First-principles data

CeOsSi3 in I4mm
functional: DFT-r2SCAN
calculated bandgap energy: 0.00 eV

monoclinic Cr$_{2}$In$_{3}$NaCl$_{9}$ in C2/m
functional: DFT-HSE06
max. abs. magnetic moment per Cr atom (within atomic spheres): 3.11 μ_B

CsSn3Br7 in C2/m
functional: r2SCAN+rVV10
average volume per atom: 32.9 Å3/atom

tetragonal Rh$_{4}$Cr in I4/m
functional: DFT-r2SCAN
elastic stiffness constant C$_{11}$: 397 GPa
elastic stiffness constant C$_{12}$: 137 GPa
elastic stiffness constant C$_{13}$: 172 GPa
elastic stiffness constant C$_{33}$: 365 GPa
elastic stiffness constant C$_{44}$: 179 GPa
elastic stiffness constant C$_{66}$: 150 GPa

monoclinic U$_{2}$LaK$_{3}$Se$_{6}$ in C2/m
functional: r2SCAN+rVV10
average volume per atom: 30.9 Å3/atom

orthorhombic MnLi$_{2}$GeO$_{4}$ in Pmn2$_{1}$
functional: r2SCAN+U
mean Li Bader volume: 3.0 Å³
mean Mn Bader volume: 12.0 Å³
mean Ge Bader volume: 7.8 Å³
mean O Bader volume: 15.8 Å³

triclinic C$_{28}$H$_{40}$NiO$_{2}$P$_{2}$ in P-1
functional: r2SCAN+rVV10 shifted to the HSE06 gap
zero-frequency electronic refractive index: 1.72
ε$_{∞}$: 2.96
n at 589 nm: 1.76
long-wavelength birefringence: 0.233
refractive-index anisotropy at 589 nm: 0.265
Abbe number V$_{d}$: 25

monoclinic uranyl pyrovanadate in P2$_{1}$/c
functional: DFT-r2SCAN
effective mass of electrons: 3.00 m_e